monoclinic Pb6S2SeTe3 (space group C2/m, monoclinic) | PBEsol (remark: without LO-TO splitting) | maximum zone-center phonon frequency (no LO-TO splitting): 159 cm-1
AlCl3 (space group R-3), at 3 GPa | LDA (remark: without LO-TO splitting) | maximum zone-center phonon frequency (no LO-TO splitting): 468 cm-1
rhombohedral ordered BaTe0.25Se0.75 (space group R-3m, rhombohedral) | r²SCAN+D4 (remark: without LO-TO splitting) | maximum zone-center phonon frequency (no LO-TO splitting): 159 cm-1
trigonal iron zinc germanide (Fe2Zn2Ge) (space group P-3m1, trigonal) | HSEsol (remark: without LO-TO splitting) | maximum zone-center phonon frequency (no LO-TO splitting): 281 cm-1
tetragonal Rh2LaB2O (space group I4/mmm, tetragonal), [110], [001] shear strain component = +3% | PET-MAD-S 1.6 (machine-learned potential) (remark: without LO-TO splitting) | maximum zone-center phonon frequency (no LO-TO splitting): 668 cm-1
cubic zinc copper arsenide (Zn2CuAs) (space group Fm-3m, cubic) | HSE06 (remark: without LO-TO splitting) | maximum zone-center phonon frequency (no LO-TO splitting): 117 cm-1
In2Al5Sb7 (space group R3m) | MACE-MPA-0 (machine-learned potential) (remark: without LO-TO splitting) | maximum zone-center phonon frequency (no LO-TO splitting): 286 cm-1
tetragonal LaIn2Al intermetallic (space group P4/mmm, tetragonal) | HSE06 (remark: without LO-TO splitting) | maximum zone-center phonon frequency (no LO-TO splitting): 206 cm-1
tetragonal barium arsenide (Ba2As) (space group I4/mmm, tetragonal) | r2SCAN (remark: without LO-TO splitting) | maximum zone-center phonon frequency (no LO-TO splitting): 139 cm-1
cubic VFeCoGa intermetallic (space group F-43m, cubic), under biaxial strain of +1.6% in the (001) plane, other dimensions fixed | r2SCAN (remark: doubtful; without LO-TO splitting) | maximum zone-center phonon frequency (no LO-TO splitting): 245 cm-1
tetragonal rubidium potassium calcium hydride (RbKCaH4) (space group I4mm, tetragonal), [001], [100] shear strain component = +1.8% | PBEsol (remark: without LO-TO splitting) | maximum zone-center phonon frequency (no LO-TO splitting): 1217 cm-1
tetragonal sodium indium gallium selenide (Na2InGaSe4) (space group I-4, tetragonal) | PET-OMat-S (machine-learned potential) (remark: without LO-TO splitting) | maximum zone-center phonon frequency (no LO-TO splitting): 232 cm-1
trigonal magnesium yttrium copper silicide (MgYCu2Si2) (space group P-3m1, trigonal) | PBEsol (remark: without LO-TO splitting) | maximum zone-center phonon frequency (no LO-TO splitting): 335 cm-1
tetragonal In4SbPBi2 (space group I-4, tetragonal), under biaxial strain of +3% in the (001) plane, other dimensions fixed | MACE-MPA-0 (machine-learned potential) (remark: without LO-TO splitting) | maximum zone-center phonon frequency (no LO-TO splitting): 245 cm-1
CrW2 (space group C2/m), on the lattice of VW2 | PBEsol (remark: without LO-TO splitting) | maximum zone-center phonon frequency (no LO-TO splitting): 267 cm-1
orthorhombic platinum palladium silicide (Pt2PdSi) (space group Fmmm, orthorhombic) | PBEsol (remark: without LO-TO splitting) | maximum zone-center phonon frequency (no LO-TO splitting): 372 cm-1
monoclinic ordered Al2Se1.5S1.5 (space group Cm, monoclinic), uniaxial strain ε = -0.5% along [001] | HSE06+D3(BJ) (remark: without LO-TO splitting) | maximum zone-center phonon frequency (no LO-TO splitting): 526 cm-1
orthorhombic La4CuIn3 intermetallic (space group Pmm2, orthorhombic), uniaxial strain ε = +1% along [010] | PBEsol (remark: without LO-TO splitting) | maximum zone-center phonon frequency (no LO-TO splitting): 171 cm-1
C11b PdTi2, (100) in-plane biaxial strain of -4.5% | r2SCAN (remark: without LO-TO splitting) | maximum zone-center phonon frequency (no LO-TO splitting): 327 cm-1
monoclinic ordered Ga0.25In0.75As (space group P2/m, monoclinic) | r2SCAN (remark: without LO-TO splitting) | maximum zone-center phonon frequency (no LO-TO splitting): 193 cm-1
orthorhombic ordered Sc0.75In0.25N (space group Pmmm, orthorhombic), (010) in-plane biaxial strain of +1.2% | PBEsol (remark: without LO-TO splitting) | maximum zone-center phonon frequency (no LO-TO splitting): 573 cm-1
monoclinic Ti2TaCu3 intermetallic (space group P2/m, monoclinic) | MACE-MPA-0 (machine-learned potential) (remark: without LO-TO splitting) | maximum zone-center phonon frequency (no LO-TO splitting): 235 cm-1
rhombohedral scandium tin selenide (Sc2SnSe) (space group R-3m, rhombohedral) | PBEsol (remark: without LO-TO splitting) | maximum zone-center phonon frequency (no LO-TO splitting): 289 cm-1
orthorhombic iodine(III) fluoride (space group Cmc21, orthorhombic), external pressure of 2 GPa | rVV10 (remark: without LO-TO splitting) | maximum zone-center phonon frequency (no LO-TO splitting): 545 cm-1